[DFT-HSE06] cubic BiBa3Br3 (Pm-3m): theoretical least direct gap = 1.48 eV